Computed values

We ran vdW-DF-cx on a (100)-oriented surface of tetragonal ordered Ti0.5Zr0.5O2 (space group No. 113) (d_slab = 7.2 Å) and found that its electron affinity is 4.80 eV.

When a (001)-oriented surface of alpha-sodium metavanadate (space group No. 15) (d_slab = 5.5 Å) is calculated with PBE, the electron affinity is 3.81 eV.

We ran PBE0@PBE on a (010)-oriented surface of monoclinic ordered In0.5Al0.5P0.5As0.5 (space group No. 6) (d_slab = 6.1 Å) and found that its electron affinity is 4.35 eV.

We ran PBEsol on a (110)-oriented surface of cubic HfFeSe (space group No. 216) (d_slab = 4.1 Å) (remark: doubtful) and found that its electron affinity is 3.63 eV.

When a (001)-oriented surface of rock-salt yttrium nitride (d_slab = 22.1 Å) is calculated with HSE06@PBE, the electron affinity is 2.64 eV.

When a (001)-oriented surface of silicon (8.2 Å film with H-terminated surfaces) is calculated with HSE06@PBE, the electron affinity is 3.37 eV.

When a 2D sheet of monoclinic ordered W0.5Mo0.5S2 (space group No. 6) (2L) is calculated with PBE (remark: doubtful), the electron affinity is 4.14 eV.

When a (10-10)-oriented surface of rhombohedral silver bifluoride (space group No. 166) (d_slab = 5.6 Å) is calculated with PBE, the electron affinity is 5.34 eV.

We ran HSE06 on a (10-10)-oriented surface of rhombohedral ordered Sc0.5Al0.5N (space group No. 166) (d_slab = 5.3 Å) and found that its electron affinity is 3.85 eV.

We ran r²SCAN+D3(BJ) on a (11-20)-oriented surface of trigonal ordered ZnS0.5Te0.5 (space group No. 156) (d_slab = 6.1 Å) and found that its electron affinity is 3.36 eV.

When the (11-20) surface of Mg2CdZnO4 (space group R3m) (7.8 Å film) is calculated with PBE, the electron affinity is 4.47 eV.

When a (100)-oriented surface of orthorhombic ordered Cd0.5Zn0.5Te (space group No. 31) (d_slab = 4.5 Å) is calculated with BLYP+D3(BJ), the electron affinity is 2.57 eV.

When the (010) surface of YScInN3 (space group Imm2) (7.0 Å film) is calculated with LDA, the electron affinity is 3.09 eV.

When a 2D sheet of rhombohedral ordered InSe0.5S0.5 (space group No. 160) (2L) is calculated with LDA (remark: doubtful), the electron affinity is 4.87 eV.

We ran PBE on a 2D sheet of ZrSn2S6 and found that its electron affinity is 5.95 eV.

We ran HSE06 on a (100)-oriented surface of orthorhombic ordered Hf0.5Ti0.5O2 (space group No. 31) (d_slab = 5.8 Å) and found that its electron affinity is 2.95 eV.